Calculated properties

Calculations on RuCoAl₂ (space group P4/mmm) with PBE yield a density of electronic states g(E) within roughly 0.2 eV on either side of the Fermi level of 0.563 states/eV per atom and an avg. Fermi velocity vF of 3.924 10⁵ m/s.
Calculations on Hg₂TeS (space group P4/mmm) (at 1 GPa) with revPBE yield a density of electronic states g(E) within roughly 0.2 eV on either side of the Fermi level of 0.436 states/eV per atom and an avg. Fermi velocity vF of 6.943 10⁵ m/s.
With r2SCAN, we obtain for Mo₂CoPdSi₂ (space group R3̄m) (on the lattice of Mo2CoNiSi2) a density of electronic states g(E) within roughly 0.2 eV on either side of the Fermi level of 0.666 states/eV per atom.
With PBE, we obtain for NbPb2CGe2 (space group P3m1) a density of electronic states g(E) within roughly 0.2 eV on either side of the Fermi level of 0.522 states/eV per atom.